First-principles data

crystal; system; theory; remark; result
hydroxylated (0001) slab of wurtzite ZnO (bridging OH: 5.6 nm⁻²); "surface O atom (bonded to H and Zn, and to Si of the adsorbate; donating an H bond to O; 0.7 Å above the adsorbate-free surface's top heavy atom) beside intact adsorbed SiH2Cl2, θ = 0.92 nm⁻²"; PBEsol ΔSCF on r2SCAN+rVV10 geometries; "its lab check passed, but had no case like this; the slab has an unscreened polarization field; the slab's own field lowers the top's lines by roughly 0.2 eV against the substrate's; at best metastable, as a reacted form is lower; a bond of the surface opens"; "binding energy E_b of the oxygen 1s level with respect to the vacuum level of the surface without adsorbates (calibrated to one measured line) 534.91 eV; ΔBE(O 1s) vs. the substrate peak 1.39 eV"
atomic Cl on Cl-precovered (7.8 nm⁻²) Al/Ir-terminated IrAl(110); in-plane cell area 1.02 nm²; rev-vdW-DF2; the layer rearranges into a higher form than its reference, and a lower one may exist; nearest surface Al distance from adsorbate Cl 2.15 Å